Simulation summary

We ran r²SCAN ΔSCF on r²SCAN+rVV10 geometries on a surface Ti atom (bonded to 5 O, and to O of the adsorbate; 1.0 Å below the adsorbate-free surface's top heavy atom) beside the adsorbed product of the step MeOH → OMe* + H* (MeOH dissociates at a bond to H) on bare TiO2 rutile (110) surface (at a coverage of 0.87/nm²) (remark: its calibration, in a metal, may not carry over; the product may have lower forms; less sure, as electrons probably drifted into a level that the hole pulls down; less sure for a transition metal in a compound) and found that its Ti 2p3/2 core ionization energy (relative to the vacuum level of the surface with no adsorbate, calibrated using one experimental peak) is 463.82 eV. When a Ti atom (in C9H21O3Ti; bonded to 3 O, and to N of the surface) of the adsorbed product of the step N-H* + Ti(OiPr)4 → N-Ti(OiPr)3* + iPrOH on TiN(111) with a complete NH monolayer at the would-be N positions (at a coverage of 1.08/nm²) is calculated with RPBE ΔSCF on r²SCAN+rVV10 geometries (remark: its lab check passed, but had no case like this; an idealized termination; its calibration, in a metal, may not carry over; the product may have lower forms; less sure for a transition metal in a compound), the EB(Ti 2p3/2) (EF = 0, calibrated to one experimental line) is 455.98 eV. We ran RPBE ΔSCF on r²SCAN+rVV10 geometries on a surface Ti atom (bonded to 10 Si, and to C of the adsorbate; 2.1 Å below the adsorbate-free surface's top heavy atom) beside reacted CF (split into C (on Si and Ti) and F (on Ti)) on clean (001) face of TiSi2 in the C54 structure (at a coverage of 0.64/nm²) (remark: its lab check passed, but had no case like this; the thin slab distorts; the surface is metastable, as it has a lower form; its calibration, in a metal, may not carry over; other products may be lower) and found that its EB(Ti 2p3/2) (EF = 0, calibrated to one experimental line) is 453.72 eV. When a surface Ti atom (bonded to 9 Ti, and to N of the adsorbate; level with the adsorbate-free surface's top heavy atom) beside the adsorbed product of the step N2H4 → NHNH2* + H* (N2H4 dissociates at a bond to H) on bare Ti(0001) slab (at a coverage of 0.84/nm²) is calculated with PBEsol ΔSCF on r²SCAN+rVV10 geometries (remark: its lab check passed, but had no case like this; the product may have lower forms), the EB(Ti 2p3/2) (EF = 0, calibrated to one experimental line) is 453.77 eV and the ΔBE(Ti 2p3/2) vs. the substrate peak is 0.04 eV.